[r2SCAN] PbSe₂ (lead diselenide) (Pa-3, #205), +1.2% biaxial strain in the (111) plane: lowest optical-branch frequency at the BZ center (negative for an imaginary mode) = 16.59 cm⁻¹